AlP (space group F-43m) doped with 7.6×10²⁰ cm⁻³ C occupying 3.12% of the P sublattice, periodically repeated neutral dopants, lattice constants fixed at the undoped r2SCAN values, no SOC
functional: TASK on r2SCAN geometries
remark: the same calculation in HSE06 missed its lab check
optical effective mass of the valence-band holes: 0.644 mₑ
bare plasma frequency ωp: 1.28 eV